{"compound": "HfZrSe2S2", "system": "2D slab", "method": "PET-MAD-S 1.6+D3(BJ) (machine-learned potential)", "enthalpy of mixing from the two-dimensional end members HfZrS4 and HfZrSe4 of the same structure type [meV/atom]": 3.494}